First-principles data

GeSc5Se5 (010) (space group C2/m, No. 12) was studied in RPBE (remark: on (010), O next to Sc, H to Ge and Sc), where its DFT-RPBE H2O dissociation barrier starting from the gas-phase molecule equals 0.15 eV, its dissociation barrier of adsorbed H2O (RPBE) equals 0.67 eV, its E_TS for H2O dissociation in RPBE equals 0.15 eV and its final-state energy E_FS for H2O dissociation (adjacent fragments, RPBE) equals -0.58 eV. Within RPBE, C5MoTi4 (001) (space group I4/m, No. 87) (remark: on (001), O next to Ti, H to C and Ti) is found to have a DFT-RPBE H2O dissociation barrier starting from the gas-phase molecule of 0.35 eV, a dissociation barrier of adsorbed H2O (RPBE) of 0.60 eV and an E_TS for H2O dissociation in RPBE of 0.35 eV. N4NbTi4 (001) (space group I4/m, No. 87) was studied in RPBE (remark: on (001), O next to Ti, H to N and Ti), where its DFT-RPBE H2O dissociation barrier starting from the gas-phase molecule equals 0.32 eV, its dissociation barrier of adsorbed H2O (RPBE) equals 0.62 eV and its E_TS for H2O dissociation in RPBE equals 0.32 eV. Ge2NiPt (011) (space group P21/m, No. 11) was studied in RPBE (remark: on (011), O next to Ge, H to Pt), where its DFT-RPBE H2O dissociation barrier starting from the gas-phase molecule equals 0.66 eV and its E_TS for H2O dissociation in RPBE equals 0.66 eV. Within RPBE, Ge4InSn2Te8 (111) (space group P-1, No. 2) (remark: on (111), O next to Ge, H to Te) is found to have a DFT-RPBE H2O dissociation barrier starting from the gas-phase molecule of 0.85 eV, a dissociation barrier of adsorbed H2O (RPBE) of 0.93 eV, an E_TS for H2O dissociation in RPBE of 0.846 eV and a final-state energy E_FS for H2O dissociation (adjacent fragments, RPBE) of 0.82 eV. Hf2N3Y (10-12) (space group P-3m1, No. 164) was studied in RPBE (remark: on (10−12), with the saddle 0.32 eV below the gas), where its DFT-RPBE H2O dissociation barrier starting from the gas-phase molecule equals 0.00 eV. MgN4Ti3 (201) (space group Cmmm, No. 65) was studied in RPBE (remark: on (201), with the saddle 0.07 eV below the gas), where its DFT-RPBE H2O dissociation barrier starting from the gas-phase molecule equals 0.00 eV.